monoclinic HfO2, Co substituting for Hf, net magnetization 5 μB (q = 0), 4 μB (q = -1) by DFT-HSE06 (remark: the same atoms are lower as another defect; such values missed their lab check) -> effective phonon energy (charge 0, along the 0/-1 configuration coordinate) 27 meV, relaxation energy (charge -1, from the geometry of charge 0) 1.29 eV, Huang Rhys factor (charge -1, from the geometry of charge 0) 38, effective phonon energy (charge -1, along the 0/-1 configuration coordinate) 30 meV, emission width at 0 K (electron capture at charge 0) 0.53 eV